{"formula": "O vacancy near the interface of HfO2/SiO2 on Si(001) (model 2)", "case": "0.1 Å into the amorphous SiO2 from interface 3, the second interface of SiO2 with HfO2, at a site bonded to 1 Hf + 1 Si", "xc": "DFT-r2SCAN", "remark": "one site in one model; a nearby site is lower; a lower state of another sort isn't counted; includes a wider rearrangement of the stack; not converged with the cell's size; the same calculation in HSE06 missed its lab check", "transition level above valence band of Si (+2/0) [eV]": 0.26}
{"formula": "O_i near the SiO2/Si(001) interface at a biaxial strain of ε = −1.5%", "case": "0.1 Å into the Si from interface 1, bonded to 2 Si at charge 0, bonded to 2 Si at charge -2", "xc": "DFT-r2SCAN", "remark": "one site in one model; one charge is only metastable; its rebonding leaves an atom further out short of a bond; the same calculation in HSE06 missed its lab check", "transition level above valence band of Si (0/-1) [eV]": 3.24, "transition level above valence band of Si (-1/-2) [eV]": 0.67}